Calculated properties

Formula, System, Theory, Remark, Shortest bond length Al-C [Å], Longest bond length Al-C [Å], Bond length Al-N (to the surface) [Å], Height above the adsorbate-free surface's top heavy atom [Å]
AlN(0001) slab with a mixed top termination of 75% Al–NH2 and 25% Al–NH3, "Al atom (bonded to 3 C, and to N of the surface) of intact adsorbed AlEt3, adsorbate coverage of 1.00 per nm²", r²SCAN+rVV10, the slab has an unscreened polarization field, 2.00, 2.01, 2.11, 2.2